DFT results

formula, symmetry, theory, magnetic moment [μB per atom]
BaBe2S3, Cmcm, r²SCAN+rVV10, 0.00
BaIn2O4, P2/c, DFT-r2SCAN, 0.00
BaRh2, P6/mmm, DFT-PBE, 0.40
TlCrVO7, P1, r²SCAN+U, 0.00
YbNiGe, Pnma, DFT-r2SCAN, 0.00
LuRhIn, Pnma, DFT-r2SCAN, 0.00
Ca3Cu2Si2, Imm2, DFT-r2SCAN, 0.00
Sc3RuPt2Sn3, P-62m, DFT-r2SCAN, 0.00